Computed values

Crystal & Symmetry & System & Functional & Calculated minimum vertical band gap [eV] \\
\hline
C$_{26}$H$_{12}$S$_8$ & P$\bar{1}$ & under an applied pressure of 1 GPa & LDA & 1.213 \\
In$_2$MgSiN$_4$ & I$\bar{4}$2m & (001)-plane biaxial strain: +1.6% & HSE12 & 3.021 \\